DFT results

Cu2O(100) with 5.6 bridging OH per nm² (a model of copper's native oxide), carrying the product of RuCp2 → C10H9Ru* + H* (by C-H scission, and then H2O leaves to the gas, taking the surface's OH with it), H2 adsorbed, at a gas pressure of 10 Pa, in a 1.43 nm² simulation cell; transition-state theory on HSE06-D3(BJ)//r2SCAN+rVV10 (remark: not checked against measurements; the precursor's own reaction is doubtful); log10 of the equilibrium fractional coverage by the intact molecule at 250 °C, ignoring reactions: -7.0